Computed values

Formula	Space group	Functional	Result
SrPtGa2	Cmcm	r²SCAN	electrons per atom (filled shells, Pt 5d) 9.0; band centre from the Fermi level (filled shells, Pt 5d) -3.70 eV; electrons per atom (filled shells, Ga 4s) 1.3; band centre from the Fermi level (filled shells, Ga 4s) -6.31 eV; electrons per atom (filled shells, Ga 4p) 2.3; band centre from the Fermi level (filled shells, Ga 4p) -2.93 eV
CaAgSn3	Cm	r²SCAN	electrons per atom (filled shells, Ag 4d) 9.8; band centre from the Fermi level (filled shells, Ag 4d) -5.48 eV; electrons per atom (filled shells, Sn 5s) 1.6; band centre from the Fermi level (filled shells, Sn 5s) -7.30 eV; electrons per atom (filled shells, Sn 5p) 2.9; band centre from the Fermi level (filled shells, Sn 5p) -3.02 eV
MgAlIO6	P-31c	r²SCAN	electrons per atom (filled shells, Al 3p) 0.7; band centre from the valence band top (filled shells, Al 3p) -3.98 eV; electrons per atom (filled shells, I 5p) 1.4; band centre from the valence band top (filled shells, I 5p) -6.12 eV; electrons per atom (filled shells, O 2p) 5.1; band centre from the valence band top (filled shells, O 2p) -2.42 eV
C8HF7N2	P3_2	r2SCAN+rVV10	electrons per atom (filled shells, F 2p) 5.2; band centre from the valence band top (filled shells, F 2p) -6.07 eV
CsCrUO6(OH)·H2O	P2_1/c	r²SCAN	electrons per atom (filled shells, U 5f) 2.6; band centre from the valence band top (filled shells, U 5f) -1.58 eV; electrons per atom (filled shells, O 2p) 4.7; band centre from the valence band top (filled shells, O 2p) -2.15 eV; electrons per atom (filled shells, H 1s) 0.3; band centre from the valence band top (filled shells, H 1s) -5.69 eV
Ba2MnTe3	Pnma	r2SCAN+rVV10	electrons per atom (filled shells, Ba 5p) 6.0; band centre from the valence band top (filled shells, Ba 5p) -13.02 eV; electrons per atom (filled shells, Mn 3d) 5.4; band centre from the valence band top (filled shells, Mn 3d) -2.94 eV; electrons per atom (filled shells, Te 5s) 1.9; band centre from the valence band top (filled shells, Te 5s) -10.10 eV
La3AgFe4O12	Pm	r2SCAN+U	electrons per atom (filled shells, Fe 3d) 5.6; band centre from the Fermi level (filled shells, Fe 3d) -6.18 eV; electrons per atom (filled shells, O 2p) 5.0; band centre from the Fermi level (filled shells, O 2p) -3.11 eV
YbNi2B2C	I4/mmm	r²SCAN	electrons per atom (filled shells, Yb 5d) 1.8; electrons per atom (filled shells, Yb 4f) 13.6; band centre from the Fermi level (filled shells, Yb 4f) -0.38 eV; electrons per atom (filled shells, Ni 3d) 8.7; band centre from the Fermi level (filled shells, Ni 3d) -2.50 eV; electrons per atom (filled shells, B 2p) 2.6
C6H13N3O11P2Zn2	P-1	r2SCAN+rVV10	electrons per atom (filled shells, C 2p) 2.6; band centre from the valence band top (filled shells, C 2p) -5.18 eV; electrons per atom (filled shells, P 3p) 1.1; band centre from the valence band top (filled shells, P 3p) -5.03 eV; electrons per atom (filled shells, O 2p) 5.1; band centre from the valence band top (filled shells, O 2p) -2.94 eV
BaNi2Rh	Pmmn	r²SCAN	electrons per atom (filled shells, Ba 5p) 6.0; band centre from the Fermi level (filled shells, Ba 5p) -13.49 eV; electrons per atom (filled shells, Ni 3d) 8.9; band centre from the Fermi level (filled shells, Ni 3d) -1.65 eV; electrons per atom (filled shells, Rh 4d) 8.5; band centre from the Fermi level (filled shells, Rh 4d) -2.52 eV
PdSe6Cl2	P2_1/c	r2SCAN+rVV10	electrons per atom (filled shells, Pd 4d) 8.9; band centre from the valence band top (filled shells, Pd 4d) -2.35 eV; electrons per atom (filled shells, Se 4p) 4.0; band centre from the valence band top (filled shells, Se 4p) -3.23 eV; electrons per atom (filled shells, Cl 3p) 5.5; band centre from the valence band top (filled shells, Cl 3p) -2.77 eV
K6InS4	P6_3mc	r2SCAN+rVV10	electrons per atom (filled shells, K 3p) 5.9; band centre from the Fermi level (filled shells, K 3p) -16.41 eV; electrons per atom (filled shells, In 5s) 1.0; band centre from the Fermi level (filled shells, In 5s) -8.47 eV; electrons per atom (filled shells, In 5p) 1.7; electrons per atom (filled shells, S 3p) 5.1
Na3Ca2NbSe6	C2/m	r2SCAN+rVV10	electrons per atom (filled shells, Nb 4d) 3.7; electrons per atom (filled shells, Se 4p) 5.0; band centre from the valence band top (filled shells, Se 4p) -1.82 eV
CuHPO3·2H2O	P2_12_12_1	r²SCAN	electrons per atom (filled shells, O 2p) 5.1; band centre from the valence band top (filled shells, O 2p) -4.00 eV
Pb2ThF8	C2/m	r2SCAN+rVV10	electrons per atom (filled shells, Pb 6s) 1.9; band centre from the valence band top (filled shells, Pb 6s) -3.92 eV; electrons per atom (filled shells, Pb 6p) 0.7; band centre from the valence band top (filled shells, Pb 6p) -3.26 eV; electrons per atom (filled shells, Th 6d) 1.1; band centre from the valence band top (filled shells, Th 6d) -3.86 eV
Sr2MgRh4Sb3	P-4m2	r²SCAN	electrons per atom (filled shells, Rh 4d) 8.7; band centre from the Fermi level (filled shells, Rh 4d) -2.42 eV; electrons per atom (filled shells, Sb 5s) 1.6; band centre from the Fermi level (filled shells, Sb 5s) -10.19 eV; electrons per atom (filled shells, Sb 5p) 3.7; band centre from the Fermi level (filled shells, Sb 5p) -3.72 eV